1. HfMo2 (space group Fd-3m): r2SCAN electronic density of states near the Fermi level (within about 0.4 eV) 0.532 states/eV per atom
2. WTiB2 (space group Pmc21), point defect B_{i}⁰, periodic cell with 32 atoms: HSE06 electronic density of states near the Fermi level (within about 0.4 eV) 0.172 states/eV per atom
3. ZnPd5Nb (space group P4/mmm): v2-sregTM electronic density of states near the Fermi level (within about 0.4 eV) 0.266 states/eV per atom
4. AgPd2Sr2 (space group P4/mbm): HSEsol electronic density of states near the Fermi level (within about 0.4 eV) 0.384 states/eV per atom
5. SnAg3Mg3 (space group P63/m): optB88-vdW electronic density of states near the Fermi level (within about 0.4 eV) 0.292 states/eV per atom
6. Ag2In5 (space group I4/mmm), Ge substituting for In (site 2 of 3), 1 in 25: HSE12 electronic density of states near the Fermi level (within about 0.4 eV) 0.326 states/eV per atom
7. Pt8CaSrB2 (space group P6/mmm): HISS+SOC electronic density of states near the Fermi level (within about 0.4 eV) 0.311 states/eV per atom
8. GeCr2VSe6 (space group R3), point defect Bi_{Ge}, 1 out of 4: r2SCAN electronic density of states near the Fermi level (within about 0.4 eV) 0.335 states/eV per atom, spin polarisation of the electronic states near the Fermi level 50.38 %, total magnetic moment per cell 30.91 μB, largest local magnetic moment (spin contribution) 3.098 μB